Calculated properties

Calculations on a neutral P vacancy (site 2 of 2) in Al6P3As2Sb [C2] (36-atom cell, from the pure elements) with MACE-MPA-0 (machine-learned potential) yield an E$_f$ of 3.41 eV.
Calculations on TiW2TaSi4 [Pmm2] with SevenNet-l3i5 (machine-learned potential) yield a formation energy of -0.29 eV/atom.